r2SCAN+U run on LiCoBr2F [No. 12] finished: computed least direct gap = 2.63 eV
HSE run on Zn2SiO4 [No. 62] finished: computed least direct gap = 4.68 eV; vs measured: Zn2SiO4 (willemite, R-3): band gap 5.4 eV
r2SCAN+U run on Sr2LaCoO5 [No. 68] finished: computed least direct gap = 1.66 eV
HSE run on Zn2InSbN4 [No. 82] finished: computed least direct gap = 1.19 eV
r2SCAN+rVV10 run on InAlNbSe5 [P1] finished: computed least direct gap = 0.34 eV
r²SCAN run on Cu2O3 [No. 43] finished: computed least direct gap = 0.38 eV
r²SCAN run on ScSi3N5 [No. 194] finished: computed least direct gap = 2.24 eV
HSE run on K2LiTa3O9 [No. 65] finished: computed least direct gap = 3.72 eV